Simulation summary

compound; space group; case; functional; remark; result
Rb2LuScS4; P-3m1; -; optB86b-vdW; -; formation energy from the elements -1.97 eV/atom
ScGaAl2N4; Pmm2; +1.5% biaxial strain in the (001) plane; r2SCAN meta-GGA; -; "lattice parameter a 3.245 Å; b lattice parameter 6.506 Å; unit cell dimension c 4.452 Å; ρ 3.969 g/cc; average nearest-neighbor distance 1.941 Å; min. Al–1NN distance 1.915 Å"
BeZnTe2; Pmc21; -; LMBJ; -; mh* (harmonic average over directions) 0.422 m_e
I₂O₂Sr₂Zn; C2/m; -; AM05; -; mh* (harmonic average over directions) 0.970 m_e
GeNi₇; Fm3̄m; -; PBEsol+DMFT; -; "maximum dynamically screened moment of a d shell in the paramagnetic state 0.284 Bohr magnetons; largest instantaneous d-shell moment m_inst 1.044 Bohr magnetons; quasi-particle mass in units of the bare band mass 1.949"
ordered Mg₀.₅Zn₀.₅Cu₂; F4̄3m; -; GGA-PBEsol; -; formation energy from the elements -0.07 eV/atom
ordered MnSe₀.₁₂₅Te₀.₈₇₅; P3m1; -; PBEsol+DMFT; not the ground state; "maximum dynamically screened moment of a d shell in the paramagnetic state 4.849 Bohr magnetons; largest instantaneous d-shell moment m_inst 4.864 Bohr magnetons"
ordered In₀.₆Ga₀.₂Al₀.₂P; Cm; at 4 GPa; r2SCAN+D3(BJ)-ATM; -; theoretical direct gap Eg,dir 1.919 eV